PET-OMat-S (machine-learned potential) run on In₂Al₃GaP₄Sb₂ (space group Cm, no. 8) finished: compression modulus = 57 GPa
N12 run on Ta₃V₂ (space group Fmmm, no. 69) finished: near-Fermi-level density of states (DOS, window half-width ≈ 0.4 eV) = 1.534 states/eV per atom
DFT (PBEsol) run on V₃Ni₂ (space group I4/mmm, no. 139), -1% uniaxial strain along [001] finished: near-Fermi-level density of states (DOS, window half-width ≈ 0.2 eV) = 0.936 states/eV per atom, strain energy per atom = 1.225 meV per atom, stress along the uniaxial loading direction (positive for tension) = -3.126 GPa
HSE06 hybrid DFT run on Mg₂AuNi (space group P4/mmm, no. 123) (remark: doubtful: it includes the strain energy of another functional's geometry) finished: enthalpy of formation = -0.3 eV per atom